Calculated properties

Q: What does r²SCAN give for Sr2CeTa2N6 (I4/mmm)?
A: The per-atom electron population of the occupied Ce(5d) states is 1.5, the centroid of the occupied Ce 5d PDOS (E_VBM = 0) is -3.12 eV, the per-atom electron population of the occupied Ce(4f) states is 1.0, the centroid of the occupied Ce 4f PDOS (E_VBM = 0) is -1.18 eV, the per-atom electron population of the occupied Ta(5d) states is 2.8 and the centroid of the occupied Ta 5d PDOS (E_VBM = 0) is -3.33 eV.